First-principles data

Compound; Symmetry; Method; Result
Rh2TaGe; I4/mmm; r²SCAN; "optical reflectivity R at 450 nm 51 %; optical reflectivity R at 550 nm 53 %; optical reflectivity R at 633 nm 51 %; optical reflectivity R at 650 nm 51 %"
triclinic FrSbBrF₃; P1̄; r²SCAN; "2p orbital population per F atom (occupied states) 5.6; DOS-weighted average of E − E_VBM over occupied F 2p states -3.92 eV"
tetragonal YAlSi (yttrium aluminum silicide); I4₁md; r²SCAN; "CIE 1976 lightness 78; a* coordinate in CIELAB color space -1; color parameter b* 10; C* 10"
rhombohedral Sr₃MgPtO₆ (strontium magnesium platinum oxide); R3̄c; r²SCAN; "unsigned quadrupole coupling constant (QCC) of Mg 5.64 MHz; frequency of the uppermost Mg NQR line 1.69 MHz; electric field gradient (EFG) V_zz at oxygen nuclei 11.2 ×10²¹ V/m²; η_Q(O) 0.13; unsigned quadrupole coupling constant (QCC) of O 6.91 MHz; frequency of the uppermost O NQR line 2.06 MHz"
monoclinic Rb₃Dy₂BiTe₆ (rubidium dysprosium bismuth telluride); C2/m; r²SCAN+rVV10 shifted to the HSE06 gap; "RI (λ = 589 nm, ⊥ ab plane) 2.78; refractive index along the b axis at 589 nm 3.15; index of refraction for a-polarized light (589 nm) 3.15"
KFeGe2O6; C2/c; r²SCAN+U; "energy above the convex hull 23 meV per atom; calculated density 4.45 g cm⁻³"
tetragonal AgGaSnTe₄ (silver gallium tin telluride); I4̄; r²SCAN+rVV10; "electric field gradient (EFG) V_zz at tin nuclei -1.13 ×10²¹ V/m²; η_Q(Sn) 0.00; electric field gradient (EFG) V_zz at tellurium nuclei -40.1 ×10²¹ V/m²; η_Q(Te) 0.84"
monoclinic ScGa₂Cl₅ (scandium gallium chloride); C2/c; r²SCAN+rVV10 shifted to the HSE06 gap; "static refractive index n(0) 2.10; clamped-ion dielectric permittivity ε(∞) 4.39; refractive index at 589 nm 2.19; long-wavelength Δn 0.079; birefringence Δn at 589 nm 0.107; Abbe number 14"
orthorhombic Cs₂KLuSb₂ (cesium potassium lutetium antimonide); Ibam; r²SCAN + SOC; r2SCAN+SOC band gap 1.68 eV
rhombohedral Rb₂GeTe₃O₁₂; R3̄m; r²SCAN; "energy above the convex hull 0.0 meV per atom; E_coh per atom 4.00 eV atom⁻¹; calculated density 5.43 g cm⁻³; SOC-corrected formation energy -1.416 eV atom⁻¹"
orthorhombic TiWB₄ (titanium tungsten boride); Immm; r²SCAN; atomic volume 8.6 A^3/atom
CaY2Cu3; P4/mmm; r²SCAN; "unscreened plasma energy of the conduction electrons 4.94 eV; minimum Drude plasma frequency over polarization directions 4.20 eV; ħω of the lowest plasmon 10.20 eV; plasmonic quality factor −ε_1/ε_2 at 633 nm 0.62; fraction of incident sunlight absorbed by an opaque specimen 37 %; visible light transmission (VLT) through a 10 nm film 53 %"
rhombohedral Ag₂MnSnCl₆ (silver manganese tin chloride); R3̄; r²SCAN+U+rVV10; "average partial charge on silver by Bader partitioning 0.61 e; average partial charge on manganese by Bader partitioning 1.46 e; average partial charge on tin by Bader partitioning 1.36 e; average partial charge on chlorine by Bader partitioning -0.68 e"
cubic intermetallic YMgPdZn; F4̄3m; r²SCAN; "volume-normalized absorption cross section of a small nanosphere in water (400–700 nm) 31 μm²/μm³; volume-normalized absorption cross section of a small nanosphere in water (700–1350 nm) 4.1 μm²/μm³"
monoclinic Cd(NH₃)₂I₂; C2/m; r²SCAN+rVV10 shifted to the HSE06 gap; "static refractive index n(0) 1.89; clamped-ion dielectric permittivity ε(∞) 3.59; refractive index at 589 nm 1.95; long-wavelength Δn 0.110; birefringence Δn at 589 nm 0.125; Abbe number 24"
C4H8N16O2; P-1; r²SCAN+rVV10; ΔH_f 0.14 eV atom⁻¹